Simulation summary

According to GGA-PBEsol, the (100) Sn$_2$Ti$_3$N$_5$ surface (C2/m, no. 12) (20.0 Å thin film) has a surface energy of -0.94 J/m2. At the LDA level, the (100) ordered InP$_{0.2}$As$_{0.8}$ surface (Imm2, no. 44) (8.5 Å thin film) (remark: doubtful: it includes the strain energy of another functional's geometry) shows a surface energy of 0.66 J/m2. At the rev-vdW-DF2 level, the (100) In$_2$Pd$_5$Ge surface (Pbam, no. 55) (8.4 Å thin film) (remark: doubtful: it includes the strain energy of another functional's geometry) shows a surface energy of 1.15 J/m2. According to r2SCAN+SOC, the (11$\bar{2}$0) Hf$_4$C$_2$AsSe surface (P$\bar{6}$m2, no. 187) (6.8 Å thin film) (remark: doubtful: it includes the strain energy of another functional's geometry) has a surface energy of 2.22 J/m2. At the GGA-PBEsol level, the (11$\bar{2}$0) Ca$_2$BaBr$_6$ surface (P$\bar{3}$1m, no. 162) (7.4 Å thin film) shows a surface energy of 0.21 J/m2. At the PET-OMAD-S (machine-learned potential) level, the (110) PtRh$_2$Ir surface (P4/mmm, no. 123) (5.7 Å thin film) shows a surface energy of 2.61 J/m2. According to PET-OMAD-S (machine-learned potential), the (11-20) surface of WTi2VC4 (R3m) (7.5 Å film) has a surface energy of 3.41 J/m2. According to GGA-PBEsol, the (11$\bar{2}$0) GaAuZr surface (P6$_3$mc, no. 186) (4.4 Å thin film) has a surface energy of 1.65 J/m2. According to LDA, the (11$\bar{2}$0) SrGeF$_6$ surface (R$\bar{3}$m, no. 166) (7.1 Å thin film) (remark: doubtful: it includes the strain energy of another functional's geometry) has a surface energy of 0.31 J/m2. According to optB88-vdW, the (110) MnTaTi$_2$ surface (P4/mmm, no. 123) (16.8 Å thin film) (remark: doubtful: it includes the strain energy of another functional's geometry) has a surface energy of 2.30 J/m2. At the r²SCAN level, the (11$\bar{2}$0) Cu$_2$Ni$_2$Ru surface (R$\bar{3}$m, no. 166) (8.9 Å thin film) (remark: doubtful: it includes the strain energy of another functional's geometry) shows a surface energy of 2.31 J/m2. According to GGA-PBEsol, the (11$\bar{2}$0) InTi$_3$S$_6$ surface (R$\bar{3}$, no. 148) (5.8 Å thin film) has a surface energy of 0.47 J/m2. At the SOGGA level, the (110) Ag$_2$RhSr$_4$ surface (C2/m, no. 12) (4.4 Å thin film) (remark: doubtful: it includes the strain energy of another functional's geometry) shows a surface energy of 0.66 J/m2. At the LDA level, the (110) full-Heusler Pd$_2$MgSb surface (9.1 Å thin film) (remark: doubtful: it includes the strain energy of another functional's geometry) shows a surface energy of 0.92 J/m2. According to HSE06, the (11$\bar{2}$0) BeLiAs surface (P6$_3$mc, no. 186) (5.8 Å thin film) has a surface energy of 0.88 J/m2. According to N12, the (11$\bar{2}$0) ordered In$_{0.5}$Al$_{0.5}$Sb$_{0.5}$As$_{0.5}$ surface (P3m1, no. 156) (13.0 Å thin film) (remark: doubtful: it includes the strain energy of another functional's geometry) has a surface energy of 0.42 J/m2. According to PBEsol+U, the (100) VTa$_2$O$_6$ surface (P4$_2$/mnm, no. 136) (9.5 Å thin film) (remark: not the ground state; doubtful: it includes the strain energy of another functional's geometry) has a surface energy of 1.31 J/m2. According to r²SCAN, the (100) Al$_2$CuAgS$_4$ surface (I$\bar{4}$2m, no. 121) (5.3 Å thin film) has a surface energy of 1.18 J/m2. According to r²SCAN, the (11-20) surface of Ga5N2P2Sb (R3m) (3.6 Å film) has a surface energy of 0.22 J/m2. At the WC level, the (110) AlCu$_2$Ta surface (P4mm, no. 99) (8.0 Å thin film) (remark: doubtful: it includes the strain energy of another functional's geometry) shows a surface energy of 2.31 J/m2. According to PBEsol+SOC, the (11$\bar{2}$0) CrSrF$_6$ surface (R$\bar{3}$m, no. 166) (3.6 Å thin film) (remark: doubtful: it includes the strain energy of another functional's geometry) has a surface energy of 0.22 J/m2. At the r²SCAN level, the (110) Cu$_3$Ag$_7$ surface (P4/mmm, no. 123) (8.1 Å thin film) shows a surface energy of 1.15 J/m2. At the HSE06 level, the (110) AuLaSrGe surface (F$\bar{4}$3m, no. 216) (5.3 Å thin film) (remark: doubtful: it includes the strain energy of another functional's geometry) shows a surface energy of 0.58 J/m2. At the r²SCAN level, the (010) surface of K3LaF6 (C2/m) (6.7 Å film) shows a surface energy of 0.25 J/m2. According to r2SCAN+SOC, the (110) PtRhScMg surface (F$\bar{4}$3m, no. 216) (6.7 Å thin film) (remark: doubtful: it includes the strain energy of another functional's geometry) has a surface energy of 1.61 J/m2. According to r²SCAN, the (100) AlVO$_3$ surface (P2$_1$/m, no. 11) (9.8 Å thin film) (remark: not the ground state) has a surface energy of 1.58 J/m2. According to r²SCAN, the (11-20) surface of Rb2NaRhBr6 (P-3m1) (11.0 Å film) has a surface energy of 0.16 J/m2. According to vdW-DF2, the (11$\bar{2}$0) AuSrP surface (P$\bar{6}$m2, no. 187) (4.3 Å thin film) (remark: doubtful: it includes the strain energy of another functional's geometry) has a surface energy of 0.82 J/m2. At the optB88-vdW level, the (010) ordered CdS$_{0.6}$Se$_{0.4}$ surface (Cm, no. 8) (6.3 Å thin film) (remark: doubtful: it includes the strain energy of another functional's geometry) shows a surface energy of 0.57 J/m2. At the HSE06 level, the (100) YbCs$_2$Cl$_4$ surface (I4/mmm, no. 139) (10.6 Å thin film) shows a surface energy of 0.16 J/m2. According to HSE06, the (100) surface of LaSeCl (Pnma) (18.8 Å film) has a surface energy of 0.66 J/m2. According to r²SCAN, the (100) SnIrBaGe surface (P4/nmm, no. 129) (6.3 Å thin film) has a surface energy of 0.83 J/m2.